Within PET-OMat-S (machine-learned potential), AlGa$_{2}$N$_{3}$(010) [No. 71] (6.2 Å slab) is found to have a specific surface energy of 0.92 J m⁻².
Within RPBE, the (100) surface of WMoSi4 [C2/m] (11.7 Å film) (remark: doubtful: it includes the strain energy of another functional's geometry) is found to have a specific surface energy of 2.29 J m⁻².
The (100) surface of Mg2SnSiN4 [I-4] (7.1 Å film) was studied in DFT-PBE, where its specific surface energy equals 2.77 J m⁻².
Within PET-OMat-S (machine-learned potential), CoCu(001) [No. 59] (20.1 Å slab) is found to have a specific surface energy of 1.80 J m⁻².
CoFe$_{2}$O$_{3}$(001) [No. 139] (19.0 Å slab) was studied in DFT-PBEsol (remark: doubtful), where its specific surface energy equals 0.61 J m⁻².
Au$_{3}$In(100) [No. 139] (6.2 Å slab) was studied in DFT-PBEsol, where its specific surface energy equals 1.01 J m⁻².
HgNa(001) [No. 63] (5.4 Å slab) was studied in DFT-r2SCAN (remark: doubtful: it includes the strain energy of another functional's geometry), where its specific surface energy equals 0.30 J m⁻².
The (11-20) surface of W2CSi [P-6m2] (8.9 Å film) was studied in PET-MAD-S 1.6 (machine-learned potential), where its specific surface energy equals 3.09 J m⁻².
Within SevenNet-0 (machine-learned potential), Mg$_{2}$O$_{3}$Zn(001) [No. 71] (13.6 Å slab) is found to have a specific surface energy of 1.98 J m⁻².
ordered Sn$_{0.5}$Si$_{0.5}$O$_{2}$(100) [No. 31] (7.4 Å slab) was studied in DFT-PBEsol, where its specific surface energy equals 1.64 J m⁻².
B$_{2}$CoW$_{2}$(100) [No. 71] (4.7 Å slab) was studied in DFT-PBEsol, where its specific surface energy equals 4.54 J m⁻².
Within DFT-PBEsol, the (11-20) surface of AlGaN2 [P3m1] (7.9 Å film) is found to have a specific surface energy of 2.14 J m⁻².
Ag$_{3}$Li(0001) [No. 194] (11.7 Å slab) was studied in DFT-PBE (remark: doubtful: it includes the strain energy of another functional's geometry), where its specific surface energy equals 0.72 J m⁻².
L10 InMg(110) (13.7 Å slab) was studied in PET-MAD-S 1.6 (machine-learned potential), where its specific surface energy equals 0.62 J m⁻².
Within MACE-MPA-0 (machine-learned potential), the (110) surface of GeSiO4 [C2221] (10.0 Å film) is found to have a specific surface energy of 1.06 J m⁻².
Within DFT-PBEsol, ordered Zr$_{0.5}$Ti$_{0.5}$Si$_{2}$(110) [No. 12] (3.5 Å slab) is found to have a specific surface energy of 2.14 J m⁻².
rocksalt HfN(001) (13.6 Å slab) was studied in DFT-PBEsol (remark: doubtful: it includes the strain energy of another functional's geometry), where its specific surface energy equals 1.72 J m⁻².
BiP(11$\bar{2}$0) [No. 160] (8.1 Å slab) was studied in PBE+D3(BJ) (remark: doubtful: it includes the strain energy of another functional's geometry), where its specific surface energy equals 0.74 J m⁻².
Ag$_{2}$AlAs$_{2}$GaI$_{2}$(100) [No. 5] (15.3 Å slab) was studied in DFT-PBEsol, where its specific surface energy equals 0.46 J m⁻².
Within EAM (force field), Cu$_{4}$Ni(001) [No. 12] (10.9 Å slab) is found to have a specific surface energy of 2.27 J m⁻².
A (110)-oriented surface of galena (PbS) (10.6 Å slab) was studied in PET-MAD-S 1.6 (machine-learned potential), where its specific surface energy equals 0.54 J m⁻².
Within DFT-r2SCAN, ClIn(100) [No. 63] (4.3 Å slab) is found to have a specific surface energy of 0.12 J m⁻².
CdPb$_{4}$Te$_{5}$(110) [No. 87] (21.2 Å slab) was studied in DFT-r2SCAN, where its specific surface energy equals 0.27 J m⁻².
AgCuIn$_{2}$S$_{4}$(100) [No. 82] (5.6 Å slab) was studied in DFT-PBEsol, where its specific surface energy equals 0.78 J m⁻².